Simulation summary

At the rev-vdW-DF2//r2SCAN+rVV10 level, the reaction O-H* + SiH3(NiPr2) → O-SiH3* + HNiPr2 (first ligand exchange) on Si(100)-(2×1), with one OH and one H on each dimer, and every OH on the same side of the row (1.18 nm² cell) (remark: r2SCAN+rVV10 missed its lab check on barriers) shows a reaction barrier with respect to the adsorbed initial state of 0.32 eV, an energy of the transition state with respect to the infinitely separated reactants of -0.40 eV, an activation barrier for the reverse reaction, starting from the adsorbed products of 0.67 eV and an overall E<sub>a</sub> (max. rise from any state to a later state, incl. desorption) of 0.36 eV.

At the rev-vdW-DF2//r2SCAN+rVV10 level, the reaction SiH2CH3* → SiH(CH3)* + H* (decomposition of an adsorbed fragment; the group's H moves to a surface Si atom that is three or more bonds from its site, and its Si atom bonds to a surface Ge atom that is two bonds from its site) at the two atoms of one dimer (Si-SiH2CH3 and Si-H) on otherwise clean Si0.5Ge0.5(001)-2×1, strained to the lattice of Si (−2.0%) (2.36 nm² cell) (remark: r2SCAN+rVV10 missed its lab check on barriers; a spin crossing wasn't calculated; a state with two lone dangling bonds may have a lower, spin-polarized form; a structure isn't fully relaxed; one random arrangement of the alloy) shows an activation barrier relative to the start of the reaction pathway of 1.15 eV and a reverse activation barrier E<sub>a</sub>(rev) of 0.94 eV.

According to RPBE//r2SCAN+rVV10, the etch step (*CH2)2(*O)SiF + HF(g) + HF(g) → (*CH2)(*O)SiF2 + *CH3 + HF(g) (HF breaking the Si-C back bond, with a second HF as the proton's relay; CH2 in place of two of the site's O neighbours) on α-cristobalite SiO2(101) with 4.9 single silanols per nm² (1.63 nm² cell) (remark: r2SCAN+rVV10 missed its lab check on barriers) has an energy barrier from the adsorbed state of 2.63 eV, an E<sub>TS</sub> relative to the separated reactants of 1.97 eV and a reverse activation barrier relative to the adsorbed products of 2.38 eV.

According to HSE06-D3(BJ)//r2SCAN+rVV10, the reaction N-H* + MgCp2 → N-Mg(C5H5)* + CpH (first ligand exchange) on β-Si<sub>3</sub>N<sub>4</sub>(0001), surface coverage 6.0 NH<sub>2</sub> nm⁻² and 6.0 NH nm⁻² (1.50 nm² cell) (remark: r2SCAN+rVV10 missed its lab check on barriers; a higher saddle may lie on the way) has an energy barrier measured from the adsorbed state of 1.45 eV, a TS energy vs. separated reactants of 0.60 eV and an E<sub>a</sub>,rev (from adsorbed products) of 0.30 eV.

At the HSE06-D3(BJ)//r2SCAN+rVV10 level, the reaction Hthd → thd* + H* (by O-H scission; Hthd = 2,2,6,6-tetramethyl-3,5-heptanedione (enol)) on amorphous Al2O3 with 7.2 OH per nm² (2.22 nm² cell) (remark: r2SCAN+rVV10 missed its lab check on barriers; one patch of a glass that a learned potential made; the slab has a lower form) shows a reaction barrier from the adsorbed state of 0.81 eV and an apparent activation energy relative to the separated reactants of -0.66 eV.

According to rev-vdW-DF2//r2SCAN+rVV10, the reaction MoCl5 → MoCl4* + Cl* at a full inhibitor layer of 3-hexyne (bound by hexyne → C6H9* + ½ H2; 3.4 per nm²) on clean Co(0001) surface (1.47 nm² cell) (remark: not checked against measurements; from a constrained structure, not a true saddle; the adsorbed precursor is ionized, so this holds only at about one per cell) has a reaction barrier from the adsorbed state of 0.47 eV.

At the HSE06-D3(BJ)//r2SCAN+rVV10 level, the reaction Cl* + H* → HCl(g) (recombinative desorption; both atoms leave one Ge atom) with both atoms from the first of two neighbouring top atoms that aren't dimerised (GeH-Cl and GeH-H) on Ge(001)-2×1:H (otherwise fully H-covered) at −3.0% in-plane strain (2.41 nm² cell) (remark: r2SCAN+rVV10 missed its lab check on barriers) shows an energy barrier of 1.95 eV and an E<sub>a</sub>,rev (from adsorbed products) of 0.78 eV.

According to r2SCAN+rVV10, the etch step HBr(g) → Br (on 1 Zr) + H (on 1 O) (HBr splitting its H-Br bond, starting over Zr and O) on hydroxylated monoclinic ZrO2(-111), with 4.5 bridging OH per nm² (1.33 nm² cell) (remark: not checked against measurements; no saddle was found) has an E<sub>a</sub> from the start of the path of 0.00 eV.

At the rev-vdW-DF2//r2SCAN+rVV10 level, the reaction Ru(PhEt)(Et-chd) → Ru(PhEt)* + Et-chd (Ru(PhEt)(Et-chd) = (1-ethyl-1,4-cyclohexadiene)(ethylbenzene)ruthenium) on amorphous TiO<sub>2</sub> surface bearing 4.1 OH groups per nm² (1.46 nm² cell) (remark: r2SCAN+rVV10 missed its lab check on barriers; a higher saddle may lie on the way; a lower path may exist; crowded by its periodic images; its electronic state is in doubt; may be too low, as electrons probably enter the slab's coarsely sampled conduction band; one patch of a glass that a learned potential made) shows a reaction barrier from the adsorbed state of 1.28 eV.

At the rev-vdW-DF2//r2SCAN+rVV10 level, the reaction Mo(PhEt)2 → Mo(PhEt)* + PhEt* (Mo(PhEt)2 = bis(ethylbenzene)molybdenum) at a full inhibitor layer of aniline (bound by aniline → C6H6N* + ½ H2; 4.5 per nm²) on clean TiN(100) surface (1.78 nm² cell) (remark: not checked against measurements; a surface atom is drawn up, over an unknown barrier; from a constrained structure, not a true saddle; its electronic state is in doubt) shows a reaction barrier from the adsorbed state of 5.62 eV.

According to HSE06-D3(BJ)//r2SCAN+rVV10, the ligand transfer F* + BCl3 → Cl* + BFCl2, which hands Cl to a top Sc atom (originally bonded to 5 F) on 5-fold site on the ScF<sub>3</sub>(100) surface (1.62 nm² cell) (remark: r2SCAN+rVV10 missed its lab check on barriers; a higher saddle may lie on the way; a lower path may exist) has an energy barrier from the adsorbed state of 0.33 eV and an overall activation barrier including product desorption (maximum energy increase from any state to a subsequent one) of 1.22 eV.

According to HSE06-D3(BJ)//r2SCAN+rVV10, the reaction O-H* + Hf(NMe2)4 → O-Hf(NMe2)3* + HNMe2 (first ligand exchange) on 4H-SiC(0001), with one OH on each top Si atom (0.98 nm² cell) (remark: r2SCAN+rVV10 missed its lab check on barriers; a barrierless path may exist; a lower path may exist; on the hexagonally stacked one of this polytype's two terraces) has an energy barrier measured from the adsorbed state of 0.20 eV and a TS energy vs. separated reactants of -0.65 eV.